DFT results

| Crystal | Space group | Functional | Result |
|---|---|---|---|
| RbPbF<sub>3</sub> (rubidium lead trifluoride) | Pna2<sub>1</sub> | r2SCAN+rVV10 | shear modulus G 5 GPa; Young's modulus 15 GPa |
| alpha-uranyl oxide | P-3m1 | r2SCAN | bulk elastic modulus 187 GPa |
| Cs6HgP2Te | R-3m | PBE | ρ 3.90 g cm⁻³; energy relative to competing phases 1 meV per atom; cohesive energy E<sub>c</sub> 1.96 eV per atom |
| vacancy-ordered double perovskite cesium hexabromostannate(IV) | Fm-3m | r2SCAN+rVV10 | ρ 4.58 g cm⁻³; energy relative to competing phases -88 meV per atom; cohesive energy E<sub>c</sub> 3.01 eV per atom |